Formula, Symmetry, Case, Theory, Energy relative to the P-4m2 ordering with 22% unlike pairs [meV/atom]
tetragonal Hg3 S2 Se1, "P-4m2, No. 115", "P-4m2 ordering, 44% unlike pairs", PET-OMat-S (machine-learned potential), 0.410